DFT results

| crystal | space group | system | method | remark | result |
|---|---|---|---|---|---|
| YAl3N4 | Cm | interstitial fluorine, alloy with an ordered atomic arrangement | DD-RSH-CAM | a lower state may be missing; the guest may have taken a host atom's site; a further charge may be stable; this method missed its lab check | highest stable charge 2 e |
| cubic BAs | - | interstitial iron | DD-RSH-CAM | a lower state may be missing; a charge may not be stable; this method missed its lab check | highest stable charge 2 e |
| h-BN | P63/mmc | Ba on B's site | r2SCAN+rVV10 with HSE06 band edges | this method missed its lab check | highest stable charge 1 e; lowest stable charge -1 e |
| 3C-SiC | F-43m | Cr on C's site | hybrid DFT (HSE06) | a charge may not be stable; this method missed its lab check | highest stable charge 3 e |
| ordered In0.125Al0.875N | Cm | carbon at the indium position, alloy with an ordered atomic arrangement | DD-RSH-CAM | this method missed its lab check | highest stable charge 1 e; lowest stable charge -1 e |
| monoclinic HfO2 | - | phosphorus at the oxygen position, 4e Wyckoff site with mixed coordination by hafnium (3) and oxygen (1), ⟨d⟩ = 2.19 Å over all neighbours | hybrid DFT (HSE06) | a further charge may be stable; not checked against measurements | highest stable charge 5 e; lowest stable charge -1 e |
| rutile (TiO2) | - | boron at the oxygen position | r2SCAN with HSE06 band edges | a further charge may be stable | highest stable charge 5 e; lowest stable charge 3 e |
| bixbyite Y2O3 | - | interstitial titanium | r2SCAN with HSE06 band edges | a lower state may be missing; a further charge may be stable | highest stable charge 4 e; lowest stable charge 1 e |
| HfZrO4 | P21 | B on Zr's site, an ordered alloy | hybrid DFT (HSE06) | not checked against measurements | highest stable charge 3 e; lowest stable charge -1 e |
| anosovite-type Ta3N5 | - | interstitial hydrogen | r2SCAN with HSE06 band edges | a lower state may be missing | highest stable charge 1 e; lowest stable charge 0.00 e |
| GaSb-I | - | phosphorus at the gallium position | hybrid DFT (HSE06) | a charge may not be stable | highest stable charge 2 e |
| zinc-blende ZnSe | - | germanium at the selenium position | DD-RSH-CAM | a further charge may be stable | highest stable charge 2 e; lowest stable charge -2 e |
| tetragonal perovskite BaTiO3 | - | magnesium at the titanium position | DD-RSH-CAM | the perfect host is probably unstable at 0 K | highest stable charge 1 e; lowest stable charge -2 e |
| cubic Sc2O3 | - | molybdenum at the scandium position, Wyckoff 8a site, 6-fold coordinated by O, mean neighbour distance 2.12 Å | DD-RSH-CAM | - | highest stable charge 3 e; lowest stable charge -1 e |
| B20 RuSi | - | interstitial copper | r2SCAN with HSE06 band edges | a lower state may be missing; this method missed its lab check | highest stable charge 1 e; lowest stable charge 0.00 e |
| t-ZrO2 | - | interstitial zinc | DD-RSH-CAM | a further charge may be stable; a lower state may be missing; this method missed its lab check | highest stable charge 2 e; lowest stable charge 0.00 e |